crystal & system & theory & remark & result \\
\hline
reaction SiHI2* → SiI2* + H* on Si-terminated ZrSi2(021) (axes c < a < b) & - & optB88-vdW//rev-vdW-DF2 & the same calculation in rev-vdW-DF2 missed its lab check & activation barrier from the adsorbed reactant 0.49 eV \\
bare molybdenum(110) & reaction SiMe3(NHSiMe3) → hmds* + H* (by N-H scission; SiMe3(NHSiMe3) = hexamethyldisilazane), 1.12 nm² slab cell, gas phase at 10 Pa & transition-state theory on rev-vdW-DF2//r2SCAN+rVV10 & this method missed its lab check on sticking probabilities; assumes that the H is carried off; with estimated vibrations & log10 of the net rate per site in s⁻¹, ignoring competing reactions (150 °C) 0.7; log10 of the net rate per site in s⁻¹, ignoring competing reactions (250 °C) 0.1; log10 of the net rate per site in s⁻¹, ignoring competing reactions (350 °C) -0.2; log10 of the net rate per site in s⁻¹, ignoring competing reactions (450 °C) -0.4 \\
aqueous half-reaction [Cu(C3H2O4)(H2O)3] + e⁻ ⇌ [Cu(C3H2O4)(H2O)2]⁻ + H2O & ligand, in any protonation state: malonate & ωB97M-V/C-PCM//B3LYP-D4 with no outer waters and a literature proton hydration energy & the same calculation in ωB97M-V/SMD missed its lab check & standard reduction potential vs SHE 0.05 V \\
amorphous In-Ga-Zn oxide (In:Ga:Zn = 5:1:3) & Zn atom (with a share of the trapped electrons; neighbours O at 1.95, 2.10 and 2.28 Å; nearest metal In at 2.68 Å; 2.45 Å from the defect) at interstitial H (charge -1; as a hydroxyl; nearest metals Zn at 2.4 Å, Zn at 2.4 Å, In at 2.7 Å, In at 2.7 Å and Ga at 2.7 Å) & r2SCAN ΔSCF & not checked against measurements; a learned potential made the glass; it may ionize in a larger cell; metals trap two of the electrons, and in HSE06 such forms are almost never as stable as charge +1; without the cell's charged background, about 0.2 eV higher per unit of positive charge & core-level Zn 2p binding-energy shift (relative to its element's mean in the defect-free film) 0.12 eV \\
decomposition of adsorbed CHCHCHCCH to adsorbed CHCHCHC and adsorbed CH on Co/Si-terminated CoSi(100) & - & rev-vdW-DF2 & not checked against measurements & reaction energy (each species adsorbed separately) -0.15 eV \\
CH3N(C)CH(ads) → CH3NCH(ads) + C(ads) on Rh(111) & - & r2SCAN+rVV10//rev-vdW-DF2 & the same calculation in rev-vdW-DF2 missed its lab check; the slab's lower magnetic state isn't used & activation barrier from the adsorbed reactant 0.73 eV \\
diamond cubic silicon & substitutional Mg atom, charge 0, spin 1, about C3v symmetry, nucleus: Si with 4 Si at 2.32 to 2.36 Å, 2.32 Å from the atom with the most spin, mean of 3 alike & DD-PBE0 on HSE06 geometries & the isotropic part lacks core polarization & isotropic ²⁹Si hyperfine coupling a 2.64 MHz; axial ²⁹Si hyperfine coupling b (A∥ = a + 2b) -0.86 MHz \\
amorphous SiO2 with a methylated surface, used as a model of SiOCH, having 2.8 Si-CH3 and 1.4 OH per square nanometer & reaction acetone → C3H6O(CH3)* (in which the surface's Si-C bond parts, with what it took from the surface in brackets), 1.45 nm² slab cell, gas phase at 10 Pa & transition-state theory on optB88-vdW//r2SCAN+rVV10 & r2SCAN+rVV10 missed its lab check on sticking probabilities; one patch of a glass that a learned potential made; the slab may have a lower form; with estimated vibrations & log10 of the net rate per site in s⁻¹, ignoring competing reactions (150 °C) -26.2; log10 of the net rate per site in s⁻¹, ignoring competing reactions (250 °C) -21.3; log10 of the net rate per site in s⁻¹, ignoring competing reactions (350 °C) -17.9; log10 of the net rate per site in s⁻¹, ignoring competing reactions (450 °C) -15.5 \\
SiH2I2 adsorbed on bare W(110) & coverage 0.88 per nm², intact & r2SCAN+rVV10 & this method missed its lab check; at best metastable, as a reacted form is lower in r2SCAN+rVV10 & adsorption energy (negative if bound) -3.78 eV \\
HCl adsorbed on the clean m-HfO2(001) surface & coverage 0.95 per nm², reacted: split into Cl (on Hf) and H (on O), 1 Cl-H bond opened & rev-vdW-DF2//r2SCAN+rVV10 & not checked against measurements; the surface is metastable, as it has a lower form & reactive adsorption energy from the gas (negative if exothermic) -2.66 eV \\
amorphous InGaZnO4 with 6.9 OH groups/nm² & surface Ga atom (bonded to 4 O, and to N of the adsorbate; 0.8 Å below the adsorbate-free surface's top heavy atom) beside intact adsorbed Zr(NMe2)4, areal coverage of 0.86 per square nanometer & PBEsol ΔSCF on r2SCAN+rVV10 geometries & its lab check passed, but had no case like this; one small patch, and a learned potential made the glass; the surface is metastable, as it has a lower form; at best metastable, as a reacted form is lower & core-level Ga 2p3/2 binding-energy shift (relative to the substrate's own line) 0.03 eV \\
tetragonal lead titanate & Y substitutional on Ti & HSE06 hybrid DFT & this charge state isn't settled & distance from the Y atom to its nearest neighbour, O (charge +1) 2.15 Å; displacement of the Y atom from the lattice site (charge +1) 0.05 Å; distance from the Y atom to its nearest neighbour, O (charge -1) 2.10 Å; displacement of the Y atom from the lattice site (charge -1) 0.09 Å \\
a free-standing (111) film of 5 cation layers cut from polar orthorhombic (Pca21) ZrO2 & polar axis c, with 4 H2O taken up on each face per 46 Å² cell & r2SCAN+rVV10 & not checked against measurements; some molecules are loosely bound and turn easily; sensitive to the arrangement of H & vacuum level at the polarization's positive face minus that at its negative face -3.08 eV; change in ionisation energy from the bare film (from the bulk band edge, mean of both faces) -0.72 eV \\
zinc blende aluminum arsenide & Cl substitutional on As, [defect] = 1×10²⁰ cm⁻³, q = +2, ignoring scattering from mobile carriers & r2SCAN + T-matrix and Boltzmann transport & this method missed its lab check on dopants that give free carriers; the defect's scattering is probably a little low; rough, as an atom is too loosely held to be harmonic & lattice thermal conductivity at 300 K (with only the defect's force-constant change) 29.7 W/(m K) \\
alpha-gallium nitride & Au substitutional on Ga, charge state +1, 3 unpaired electrons, free-carrier scattering neglected, defect concentration 1 × 10²⁰ cm⁻³, directionally averaged & HSE06 (partly with r2SCAN force constants) + T-matrix and Boltzmann transport & the same calculation in r2SCAN missed its lab check on dopants that give free carriers; the defect's scattering is probably a little low; leaves out scattering by the defect's spin or reorientation; from a small supercell, whose images affect the defect strongly & lattice thermal conductivity at 300 K (free paths limited by boundaries to 20 nm) 16.3 W/(m K); lattice thermal conductivity at 300 K (free paths limited by boundaries to 100 nm) 33.1 W/(m K); lattice thermal conductivity at 300 K (free paths limited by boundaries to 1000 nm) 52.8 W/(m K) \\
Pca2₁ Hf0.25Zr0.75O2 with 6.25% Sc on cation sites, compensated by vacancies on 1.56% of O sites & relaxed lattice parameters and positions (zero stress), one Zr23Hf7Sc2O63 SQS, no configurational averaging & r2SCAN+rVV10 & - & density 6.843 g/cm³; effective polar phonon frequency 306 cm-1 \\